r2SCAN+rVV10 predicts that Cs2PbBr2F2 (space group I4/mmm) has a Vzz(Br) of 9.97 ×10²¹ V/m², a Br quadrupolar asymmetry parameter ηQ of 0.00, a Br quadrupolar coupling constant CQ (absolute value) of 74.4 MHz, a highest nuclear quadrupole resonance frequency of bromine of 37.2 MHz, a Vzz(F) of 5.13 ×10²¹ V/m² and a F quadrupolar asymmetry parameter ηQ of 0.18.
hybrid DFT (HSE06) predicts that TcNa₂F₆ (space group P-3m1, no. 164) has a theoretical electronic band gap of 4.36 eV.
r2SCAN+U shifted to the HSE06 gap predicts that pyrochlore V₂Tm₂O₇ has an absorption coefficient at 589 nm from direct transitions of 0.00 per μm and a theoretical maximum power conversion efficiency of a 0.5 μm thick solar cell from direct absorption of 6.5 %.
DFT (r2SCAN) predicts that Ba₂Sc₂B₄O₁₁ (space group C2/c, no. 15) has a number of 2p electrons per oxygen atom in filled states of 5.0 and a barycentre of the filled part of the O 2p band referenced to the valence band edge Ev of -2.80 eV.
DFT (r2SCAN) predicts that ZnCu₂Pd₃ (space group P-3m1, no. 164) has an E_f of -0.34 eV atom⁻¹.
DFT (r2SCAN) predicts that Ga₃Y₄ (space group R-3, no. 148) has an yttrium 4d density of states at the Fermi energy per eV per yttrium atom of 0.79, a gallium 4s density of states at the Fermi energy per eV per gallium atom of 0.025 and a gallium 4p density of states at the Fermi energy per eV per gallium atom of 0.37.
DFT (r2SCAN) predicts that Zn₃ZrMg₂ (space group P4/mmm, no. 123) has a compression modulus of 72 GPa.
r2SCAN+rVV10 gives Cs2Au3Sb4 (space group Fmmm) an avg. Bader charge (Cs) of 0.76 e, an avg. Bader charge (Au) of -0.67 e and an avg. Bader charge (Sb) of 0.13 e.